crystal, case, theory, remark, reaction energy for uptake of the ligand [eV]
pristine CaO(100) surface, "reaction CaCl2* + TMEDA(g) → CaCl2(TMEDA)* (TMEDA = tetramethylethylenediamine) at a top Ca atom (originally bonded to 5 O), periodic surface cell, 1.37 nm² in area", HSE06-D3(BJ)//r2SCAN+rVV10, not checked against measurements; a state may be metastable, -0.92
3/4-ML Cl-covered GaN(0001) (ML = one Cl per top Ga), "reaction Ga(NMe2)* + Cl* + HNMe2(g) → Ga(NMe2)2* + HCl(g) at a top Ga atom (originally bonded to 3 N and 2 Cl), periodic surface cell, 1.05 nm² in area", rev-vdW-DF2//r2SCAN+rVV10, not checked against measurements; a state may be metastable; the polar slab has an unscreened field, 2.15